According to DFT (r2SCAN), K3OsO5 [P3121] has a mass that the first step gives off as O2 of 5.2 %.
According to a search for the first decomposition (r2SCAN+U), in part estimated by learned potentials, Cs2 K1 Mn1 O4 [Cmc2₁] has a mass that the first step gives off as O2 of 1.5 %.
According to DFT (r2SCAN), Ag1 Na1 O2 [C2/m] has a mass that the first step gives off as O2 of 9.8 %.
According to r2SCAN+U, Co4 O12 Ra3 Rb1 [Pmm2] has a mass that the first step gives off as O2 of 1.3 %.
At the DFT (r2SCAN) level, La2 Ni1 O6 Sc1 [P2₁/c] shows a mass that the first step gives off as O2 of 1.7 %.
At the DFT (r2SCAN) level, Ba1 Na2 O4 [C2/m] shows a mass that the first step gives off as O2 of 6.5 %.